DFT results

With DFT-r2SCAN, we obtain for Ca2NiCu3Sb4 (space group P-4m2) a worst-axis resistivity scaling figure of merit ρ0 × λ of 28.4 ×10⁻¹⁶ Ω m².
With r2SCAN+rVV10, we obtain for LiBaCeSe3 (space group Cmcm) a per-atom electron population of the occupied Ba(5p) states of 6.0, a DOS-weighted average of E − E_VBM over occupied Ba 5p states of -13.80 eV, a per-atom electron population of the occupied Ce(5d) states of 1.8, a per-atom electron population of the occupied Ce(4f) states of 1.2, a DOS-weighted average of E − E_VBM over occupied Ce 4f states of -0.27 eV and a per-atom electron population of the occupied Se(4p) states of 5.0.
Calculations on Pd7AgAs2 (space group I4/mmm) with DFT-r2SCAN yield a principal component of the electric field gradient at the silver site of 0.38 ×10²¹ V/m², an Ag quadrupolar asymmetry parameter ηQ of 0.00, a principal component of the electric field gradient at the arsenic site of -0.61 ×10²¹ V/m², an As quadrupolar asymmetry parameter ηQ of 0.00, an abs(CQ) for As of 4.59 MHz and a maximum arsenic nuclear quadrupole resonance (NQR) frequency of 2.29 MHz.
As measured, Pt0.5Ni0.5 (alloy, disordered fcc, Fm-3m) has a band gap of 0 eV (a metal, no gap). Calculations on NiPt (space group Pm) with DFT-HSE06 yield a calculated band gap Eg of 0.00 eV.